Computed values

atomic fluorine on the Si-terminated (011) face of RhSi with the MnP structure (lattice axes b < a < c), 1.58 nm² of surface per periodic cell | rev-vdW-DF2 (remark: the surface itself rearranges; lies above a mixture of thinner and denser layers in rev-vdW-DF2; may be far too high, as forms that rebuild the surface were set aside) | work function (10.1 per nm²) 6.81 eV | mean Bader charge per adsorbate (10.1 per nm²) -0.84 e